Computed values

According to r²SCAN, tetragonal NaDyPb2 (I4/mmm, tetragonal) has an E_f of -0.34 eV/atom.

At the r²SCAN level, AcTaO4 (Cmc21) (no spin) shows an E_f of -3.53 eV/atom.

According to r²SCAN, rhombohedral NaSbN2 (R-3m, rhombohedral) has an E_f of 0.03 eV/atom.

According to r2SCAN+U, rhombohedral Zn2CoMoO6 (R3, rhombohedral) has an E_f of -1.68 eV/atom.

According to HSE, trigonal Lu2O2S (P-3m1, trigonal) has an E_f of -3.30 eV/atom.

According to r2SCAN+rVV10, tetragonal BaSeS2 (P-42_1m, tetragonal) has an E_f of -1.31 eV/atom.

According to r²SCAN, orthorhombic TaO(PO4) (Imm2, orthorhombic) has an E_f of -2.78 eV/atom.

At the r²SCAN level, cubic ZrRu2Zn (Fm-3m, cubic) shows an E_f of -0.32 eV/atom.

At the r²SCAN level, ScZr2In (P4/mmm) shows an E_f of -0.29 eV/atom.

According to r2SCAN+rVV10, rhombohedral ordered In0.5Ga0.5S (R3m, rhombohedral) has an E_f of -0.70 eV/atom.

According to r²SCAN, Li2PdTe (Fm-3m) has an E_f of -0.65 eV/atom.

According to r²SCAN, Li2BiInS4 (C2/c) has an E_f of -0.94 eV/atom.

According to r²SCAN, orthorhombic K2Sn2SbAs (Pmc2_1, orthorhombic) has an E_f of -0.46 eV/atom.

At the r²SCAN level, tetragonal NdGaSb2 (I-42d, tetragonal) shows an E_f of -0.77 eV/atom.

According to r²SCAN, CaPdPtGe2 (I-4m2) has an E_f of -0.77 eV/atom.

At the r²SCAN level, tetragonal MgPt2Ga2Ge (P-4m2, tetragonal) shows an E_f of -0.63 eV/atom.